We ran HSEsol+SOC on the (100) surface of BaRuP in P4/nmm (4.0 Å film) and found that its work function is 3.5 eV.

We ran r²SCAN on the (1 0 1) surface plane of bismuth orthoniobate (BiNbO₄) in I4₁/a, no. 88 (9.6 Å thick film) and found that its ionization potential is 6.2 eV.

When a neutral Te interstitial in Hg7ZnTe8 in Amm2 (32-atom cell) is calculated with HSE06 (remark: doubtful: the cell, or its vacuum, may be too small for this result), the calculated gap between filled and empty levels is 0.000 eV.

We ran r2SCAN+D4 on the (110) surface of Cu4Zn5 in I4/mmm (11.2 Å film) and found that its calculated band gap is 0.0 eV.

We ran r²SCAN on Mg₃Au₂Ag₂ in R3̄m, no. 166 and found that its formation energy is -0.4 eV/atom.

When ordered Ta₀.₅Nb₁.₅Ru₃ in Amm2, no. 38 is calculated with r²SCAN, the mean distance from Nb to its 8 nearest neighbours is 2.687 Å.

We ran PET-MAD-S 1.6+D3(BJ) (machine-learned potential) on the (110) surface of KTlSe3 in Cmc21 (18.0 Å film) and found that its surface energy is 0.3 J/m2.

We ran WC on a neutral Au vacancy in Y₃Au₂Ag in P4/mmm, no. 123 (24-atom host supercell, chemical potentials taken from the elemental phases) (remark: doubtful: it includes the strain energy of another functional's geometry) and found that its formation energy is 2.5 eV.